DFT results

[DD-RSH-CAM] hexagonal aluminum phosphide in P63, No. 173: calculated DD-RSH-CAM direct–fundamental gap difference Eg,dir − Eg = 0.28 eV